{"compound": "Cs2NpF6", "space_group": "P-3m1", "method": "r2SCAN meta-GGA", "sizes of spin moments (with spin-orbit coupling, Np) [μB]": 2.44}
{"compound": "monoclinic HgPu(PO4)2", "space_group": "No. 12", "method": "r2SCAN meta-GGA", "sizes of spin moments (with spin-orbit coupling, Pu) [μB]": 3.36, "net spin moment (with spin-orbit coupling) [μB per formula unit]": 3.83}